Calculated properties

the Boltzmann equation for a metal (r2SCAN, scaled by Ziman's formula, with PBEsol's spin-orbit correction) predicts that Sc3Sb2Se [No. 71] has a phonon contribution to the resistivity at 77 K from Ziman's formula with the r2SCAN functional and any spin-orbit coupling (SOC) correction of 3.47 micro-ohm cm. the Boltzmann equation for a metal (r2SCAN, scaled by Ziman's formula, with PBEsol's spin-orbit correction) gives Sc5TeS5 [No. 12] a phonon contribution to the resistivity at 77 K from Ziman's formula with the r2SCAN functional and any spin-orbit coupling (SOC) correction of 7.56 micro-ohm cm. the Boltzmann equation for a metal (r2SCAN, scaled by Ziman's formula, with PBEsol's spin-orbit correction) gives HfZr2N [No. 36] a phonon contribution to the resistivity at 77 K from Ziman's formula with the r2SCAN functional and any spin-orbit coupling (SOC) correction of 8.60 micro-ohm cm. the Boltzmann equation for a metal (r2SCAN, scaled by Ziman's formula, with PBEsol's spin-orbit correction) predicts that cubic CaAuBi has a phonon contribution to the resistivity at 77 K from Ziman's formula with the r2SCAN functional and any spin-orbit coupling (SOC) correction of 8.99 micro-ohm cm. the Boltzmann equation for a metal (r2SCAN, scaled by Ziman's formula, with PBEsol's spin-orbit correction) predicts that InTaS2 [No. 187] has a phonon contribution to the resistivity at 77 K from Ziman's formula with the r2SCAN functional and any spin-orbit coupling (SOC) correction of 8.28 micro-ohm cm. the Boltzmann equation for a metal (r2SCAN, scaled by Ziman's formula, with PBEsol's spin-orbit correction) predicts that Hf2CBi [No. 194] has a phonon contribution to the resistivity at 77 K from Ziman's formula with the r2SCAN functional and any spin-orbit coupling (SOC) correction of 4.29 micro-ohm cm. the Boltzmann equation for a metal (r2SCAN, scaled by Ziman's formula, with PBEsol's spin-orbit correction) gives Sr3Au4Ge4 [Immm] a phonon contribution to the resistivity at 77 K from Ziman's formula with the r2SCAN functional and any spin-orbit coupling (SOC) correction of 13.79 micro-ohm cm. the Boltzmann equation for a metal (r2SCAN, scaled by Ziman's formula, with PBEsol's spin-orbit correction) gives PdSbSe [P213] a phonon contribution to the resistivity at 77 K from Ziman's formula with the r2SCAN functional and any spin-orbit coupling (SOC) correction of 8.25 micro-ohm cm.